{"compound": "Ba2NiGa", "space_group": "R3m", "method": "r2SCAN+rVV10", "number of 4p electrons per gallium atom in filled states": 2.9, "occupied Ga 4p band centre relative to E_F [eV]": -1.81}
{"compound": "K2AuAsI6", "space_group": "R3", "method": "r2SCAN+rVV10", "EFG V_zz (Au) [×10²¹ V/m²]": 44.8, "EFG asymmetry (Au)": 0.00, "magnitude of e²qQ/h at the Au site [MHz]": 592, "highest NQR transition frequency for Au [MHz]": 296}